When Sb substituting for Ni in L12 Ni3Ge (Pm-3m) (1 in 24) is calculated with HSE12s (remark: doubtful: the average over energy may be far from the value at the Fermi level itself, and can even change the other way), the density of states within about 0.4 eV of the Fermi level is 0.383 states/eV per atom.
We ran hybrid DFT (HSE06) on Mn substituting for Ti in B2 TiRu (Pm-3m) (25% Mn) and found that its density of states within about 0.4 eV of the Fermi level is 0.313 states/eV per atom, its spin polarisation near the Fermi level is 47.96 %, its net spin moment of the cell is 3.565 μB and its largest spin moment on one atom is 4.015 μB.
When Ru9Ir (P-6m2, No. 187) is calculated with hybrid DFT (HSE06) (remark: doubtful: the average over energy may be far from the value at the Fermi level itself, and can even change the other way), the density of states within about 0.4 eV of the Fermi level is 0.630 states/eV per atom.
When CaAg4Al6 (P-6m2) is calculated with vdW-DF2, the density of states within about 0.4 eV of the Fermi level is 0.349 states/eV per atom.